Calculated properties

r2SCAN+rVV10 predicts that a shorted capacitor of tetragonal (P4mm) PbZr0.5Ti0.5O3 (001) between Rh(001) electrodes (16 cation planes thick, ending in (Zr,Ti)O2 below and PbO above, ordered alloy, fcc Rh strained to fit the film, single domain, polarized away from the top interface, planes counted from the interface that the polarization points away from) (remark: not checked against measurements; the electrode is strained by up to 6.0%; an interface reacted) has a DOS at the Fermi level in cation layer 7 of 8.4e-06 per eV per cation, a DOS at the Fermi level in cation layer 8 of 1.2e-06 per eV per cation, a DOS at the Fermi level in cation layer 9 of 1.5e-06 per eV per cation, a DOS at the Fermi level in cation layer 10 of 8.2e-06 per eV per cation, a DOS at the Fermi level in cation layer 11 of 1.4e-05 per eV per cation and a DOS at the Fermi level in cation layer 12 of 0.00016 per eV per cation.
r2SCAN+rVV10 gives an orthorhombic (Pca2_1) ZrO2(001) ferroelectric capacitor with Ti-terminated TiN(111) electrodes at zero bias (8 cation planes thick, rock-salt TiN strained to fit the film, abrupt single-domain model, polarization counted from cubic fluorite, with 1/2 O added for each outermost cation at its top interface, polarized toward the top interface, planes counted from the interface that the polarization points away from) (remark: not checked against measurements) a DOS at the Fermi level in cation layer 7 of 0.066 per eV per cation and a DOS at the Fermi level in cation layer 8 of 0.19 per eV per cation.
r2SCAN+rVV10 gives a shorted capacitor of wurtzite Zn0.67Mg0.33O (0001) between Hf(0001) electrodes (8 cation planes thick, ordered alloy with zigzag chains of the rarer cation, hcp Hf strained to fit the film, single domain, planes counted from the interface that the polarization points away from) (remark: not checked against measurements; an interface reacted) a DOS at the Fermi level in cation layer 7 of 0.043 per eV per cation and a DOS at the Fermi level in cation layer 8 of 0.096 per eV per cation.
r2SCAN+rVV10 predicts that a parallel-plate capacitor of wurtzite-type Al0.67Sc0.33N(0001) with both Pt(111) plates grounded (8 cation planes thick, ordered alloy with zigzag chains of the rarer cation, fcc Pt strained to fit the film, abrupt single-domain model, with Ga in place of all the outermost cations at its top interface, polarized away from the top interface, planes counted from the interface that the polarization points away from) (remark: not checked against measurements) has a DOS at the Fermi level in cation layer 7 of 0.0091 per eV per cation and a DOS at the Fermi level in cation layer 8 of 0.017 per eV per cation.
r2SCAN+rVV10 gives an orthorhombic (Pca2_1) ZrO2(001) ferroelectric capacitor with O-terminated RuO2(100) electrodes at zero bias (8 cation planes thick, rutile RuO2 strained to fit the film, abrupt single-domain model, polarization counted from cubic fluorite, polarized from bottom to top, with one O moved from the film's outermost layer into the electrode at the bottom interface, one per 80 Å², neutral cell, planes counted from the interface that the polarization points away from) (remark: not checked against measurements; an electrode reconstructed; the film's middle turned into the tetragonal phase) a DOS at the Fermi level in cation layer 7 of 0.0021 per eV per cation and a DOS at the Fermi level in cation layer 8 of 0.039 per eV per cation.
r2SCAN+rVV10 gives a shorted metal-ferroelectric-metal structure of Pca2_1 Hf0.5Zr0.5O2(001) with Mo(110) as top and bottom electrodes (8 cation planes thick, ordered alloy, bcc Mo strained to fit the film, abrupt single-domain model, polarization counted from cubic fluorite, with Sr in place of all the outermost cations and 1 O removed for each outermost cation at its top interface, polarized away from the top interface, planes counted from the interface that the polarization points away from) (remark: not checked against measurements) a DOS at the Fermi level in cation layer 7 of 0.0089 per eV per cation and a DOS at the Fermi level in cation layer 8 of 0.18 per eV per cation.
r2SCAN+rVV10 gives a shorted capacitor of tetragonal (P4mm) PbTiO3 (001) on SrO-ended SrRuO3(001) and under Pd(001) (17 cation planes thick, ending in TiO2, cubic perovskite SrRuO3 and fcc Pd strained to fit the film, abrupt single-domain model, polarized toward the top interface, planes counted from the interface that the polarization points away from) (remark: not checked against measurements) a DOS at the Fermi level in cation layer 7 of 7.9e-07 per eV per cation, a DOS at the Fermi level in cation layer 8 of 2.2e-07 per eV per cation, a DOS at the Fermi level in cation layer 9 of 2.7e-06 per eV per cation, a DOS at the Fermi level in cation layer 10 of 1.5e-06 per eV per cation, a DOS at the Fermi level in cation layer 11 of 5.2e-05 per eV per cation and a DOS at the Fermi level in cation layer 12 of 2.9e-05 per eV per cation.
r2SCAN+rVV10 predicts that a wurtzite-phase ZnO (0001) layer between two grounded N-terminated WN (0001) contacts (abrupt single-domain model, 8 cation planes across the film, NiAs-type WN lattice-matched to the film by strain, polarization pointing toward higher plane numbers) (remark: not checked against measurements; an electrode reconstructed) has a DOS at the Fermi level in cation layer 7 of 0.0086 per eV per cation and a DOS at the Fermi level in cation layer 8 of 0.033 per eV per cation.
r2SCAN+rVV10 predicts that a shorted parallel-plate capacitor made of (0001)-oriented WZ AlN and (111)-oriented, titanium-terminated TiN electrodes (8 cation planes thick, rock-salt TiN strained to fit the film, abrupt single-domain model, with 1/3 N added for each outermost cation at its top interface, polarized toward the top interface, planes counted from the interface that the polarization points away from) (remark: not checked against measurements) has a DOS at the Fermi level in cation layer 7 of 0.0011 per eV per cation and a DOS at the Fermi level in cation layer 8 of 0.011 per eV per cation.
r2SCAN+rVV10 gives an MFM capacitor of tetragonal (P4mm) PbTiO3 (001) with its Co-terminated CoAl(001) top and bottom electrodes shorted (16 cation planes thick, TiO2 bottom and PbO top terminations, CoAl electrodes in the CsCl structure coherently strained to the film, atomically sharp monodomain model, upward polarization (toward the top interface), layer index counted from the interface P points away from) (remark: not checked against measurements) a DOS at the Fermi level in cation layer 7 of 1e-05 per eV per cation, a DOS at the Fermi level in cation layer 8 of 1e-05 per eV per cation, a DOS at the Fermi level in cation layer 9 of 2.2e-05 per eV per cation, a DOS at the Fermi level in cation layer 10 of 0.00011 per eV per cation, a DOS at the Fermi level in cation layer 11 of 0.0011 per eV per cation and a DOS at the Fermi level in cation layer 12 of 0.0011 per eV per cation.
r2SCAN+rVV10 predicts that a parallel-plate capacitor of wurtzite-type Al0.67Sc0.33N(0001) with both Mo(110) plates grounded (8 cation planes thick, ordered alloy with zigzag chains of the rarer cation, bcc Mo strained to fit the film, abrupt single-domain model, polarized from bottom to top, with one N moved from the film's outermost layer into the electrode at the bottom interface, one per 83 Å², neutral cell, planes counted from the interface that the polarization points away from) (remark: not checked against measurements) has a DOS at the Fermi level in cation layer 7 of 0.011 per eV per cation and a DOS at the Fermi level in cation layer 8 of 0.053 per eV per cation.
r2SCAN+rVV10 gives a shorted capacitor of wurtzite Zn0.67Mg0.33O (0001) between Rh-ended RhAl(001) electrodes (8 cation planes thick, ordered alloy with zigzag chains of the rarer cation, CsCl-type RhAl strained to fit the film, abrupt single-domain model, planes counted from the interface that the polarization points away from) (remark: not checked against measurements; the electrode is strained by up to 5.8%) a DOS at the Fermi level in cation layer 7 of 0.012 per eV per cation and a DOS at the Fermi level in cation layer 8 of 0.056 per eV per cation.
r2SCAN+rVV10 predicts that an MFM capacitor of tetragonal (P4mm) PbZr0.5Ti0.5O3 (001) with its Ni-terminated NiAl(001) top and bottom electrodes shorted (17 cation planes thick, ending in (Zr,Ti)O2, ordered alloy, CsCl-type NiAl strained to fit the film, abrupt single-domain model, planes counted from the interface that the polarization points away from) (remark: not checked against measurements) has a DOS at the Fermi level in cation layer 7 of 2.2e-06 per eV per cation, a DOS at the Fermi level in cation layer 8 of 5.2e-07 per eV per cation, a DOS at the Fermi level in cation layer 9 of 7.5e-07 per eV per cation, a DOS at the Fermi level in cation layer 10 of 1.3e-06 per eV per cation, a DOS at the Fermi level in cation layer 11 of 1.6e-05 per eV per cation and a DOS at the Fermi level in cation layer 12 of 3e-05 per eV per cation.
r2SCAN+rVV10 gives a shorted metal-ferroelectric-metal structure of Pca2_1 HfO2(111) with Ru(0001) as top and bottom electrodes (10 cation planes thick, hcp Ru strained to fit the film, abrupt single-domain model, polarization counted from cubic fluorite, planes counted from the interface that the polarization points away from) (remark: not checked against measurements) a DOS at the Fermi level in cation layer 7 of 1.4e-05 per eV per cation, a DOS at the Fermi level in cation layer 8 of 0.00030 per eV per cation, a DOS at the Fermi level in cation layer 9 of 0.0062 per eV per cation and a DOS at the Fermi level in cation layer 10 of 0.13 per eV per cation.